First-principles data

Within r2SCAN, FeCo14Ge (#123) is found to have a R at 555 nm of 65 % and a difference in reflectivity between polarization directions at a wavelength of 555 nm of 2 points.